Simulation summary

Task: estimate the DFT-HSE06 result for cubic NbNiCuIn [F-43m, no. 216].
Answer: bulk modulus 165 GPa

Task: estimate the rSCAN result for orthorhombic Ni5ZnAl2 [Cmmm, no. 65].
Answer: density of states within about 0.2 eV of the Fermi level 0.299 states/eV per atom

Q: What does PET-OMat-S (machine-learned potential) give for tetragonal HfTi2Zn3 [P4/mmm, no. 123]?
A: The bulk modulus is 112 GPa.

Task: estimate the DFT-r2SCAN result for tetragonal RhCu2Al4 [I4/mmm, no. 139].
Answer: resistivity from phonons at 300 K (in the basal plane) 12.40 μΩ cm, resistivity from phonons at 300 K (along c) 11.85 μΩ cm, electron-phonon coupling constant λ 0.413 and electrons' mean free path at 300 K 10.27 nm

Q: What does DFT-HSE06 give for tetragonal YAg2Si2 [I4/mmm, no. 139]?
A: The elastic constant C33 is 177.3 GPa, the elastic constant C44 is 71.84 GPa, the Poisson's ratio (Hill average) is 0.264, the longitudinal speed of sound in a polycrystal is 5.247 km/s, the transverse speed of sound in a polycrystal is 2.973 km/s and the elastic Debye temperature is 372.6 K.

Task: estimate the WC result for monoclinic Sc4PAsBi2 [P2/m, no. 10].
Answer: density of states within about 0.2 eV of the Fermi level 0.288 states/eV per atom

Task: estimate the DFT-r2SCAN result for hexagonal LaTlSe2 [P6_3/mmc, no. 194] (remark: without LO-TO splitting).
Answer: highest zone-center phonon 190 cm-1

Q: What does DFT-HSE06 give for Rb2KInI4 [P2/m]?
A: The density is 3.591 g/cm³, the mean distance to the nearest neighbour is 3.605 Å, the lattice constant a is 8.905 Å, the lattice constant b is 5.143 Å, the lattice constant c is 8.913 Å and the β of the conventional cell is 109.4 °.

Q: What does BEEF-vdW give for ZnI2 [P-3m1] (on the lattice of ZnAt2)?
A: The lowest optical phonon at the zone centre (negative if imaginary) is -38.47 cm⁻¹.

Task: estimate the optB88-vdW result for rhombohedral Ti2CoAl3 [R-3m, no. 166] (at 4 GPa).
Answer: theoretical band gap 0.00 eV

Q: What does DFT-PBEsol give for rhombohedral Zr2RuCo3 [R-3m, no. 166]?
A: The elastic constant C33 is 354.2 GPa, the elastic constant C44 is 86.48 GPa, the Poisson's ratio (Hill average) is 0.316, the longitudinal speed of sound in a polycrystal is 6.046 km/s, the transverse speed of sound in a polycrystal is 3.133 km/s and the elastic Debye temperature is 434.5 K.

Q: What does DFT-PBEsol give for tetragonal CrRu2 [I4/mmm, no. 139]?
A: The theoretical band gap is 0.00 eV.

Q: What does PBEsol+D3 give for rhombohedral CsRb2Na3As2 [R-3m, no. 166] (remark: doubtful: it includes the strain energy of another functional's geometry)?
A: The formation energy is -0.32 eV/atom.

Task: estimate the DFT-PBEsol result for trigonal HfNb2Ti3N6 [P312, no. 149].
Answer: resistivity at 300 K 29.6 μΩ cm

Q: What does DFT-HSE06 give for tetragonal ordered BaS0.5Te0.5 [P4/mmm, no. 123]?
A: The lattice constant a is 4.778 Å, the lattice constant c is 6.765 Å, the density is 4.670 g/cm³ and the mean distance to the nearest neighbour is 3.379 Å.

Q: What does DFT-PBEsol give for cubic SrHg3F8 [Pm-3m, no. 221]?
A: The formation energy is -2.05 eV/atom.